Computed values

Crystal	Space group	Functional	Result
Ra2CoF6	I4/mmm	r2SCAN+U	antiferromagnetic ordering temperature 51 K; molecular-field ordering temperature 123 K; Weiss temperature -126 K; energy span of the magnon dispersion 21 meV; maximum spin-wave velocity 9.5 km s⁻¹
CsMnF4·2H2O	C2/c, no. 15	r2SCAN+U shifted to the HSE06 gap	long-wavelength index of refraction 1.48; electronic dielectric constant 2.18; refractive index at 589 nm 1.49; birefringence in the long-wavelength limit 0.065; birefringence at a wavelength of 589 nm 0.069; Abbe no. 62
Rh9Si2Y3Zn3	P-62m, no. 189	DFT-r2SCAN	zz component of the Si electric-field-gradient tensor in its principal axis system -1.19 ×10²¹ V/m²; electric field gradient asymmetry η at the silicon nucleus 0.00
TlAtCl4	Fddd	r2SCAN+rVV10	energy offset between the first and second valence bands 0.50 eV